DFT results

rMS-RPBEl predicts that ZnAu2Sn in Pm has a density of states N(E) averaged over approximately E_F ± 0.2 eV of 0.313 states/eV per atom and a mean Fermi speed of 9.073 10⁵ m/s.
rev-vdW-DF2 gives IrPdCuGa in F-43m (-1% biaxial strain in the (001) plane) a density of states N(E) averaged over approximately E_F ± 0.2 eV of 0.337 states/eV per atom, a mean Fermi speed of 5.815 10⁵ m/s, an energy relative to the unstrained structure of 1.311 meV atom⁻¹ and an average in-plane stress (σ_xx + σ_yy)/2 (tensile > 0) of -1.479 GPa.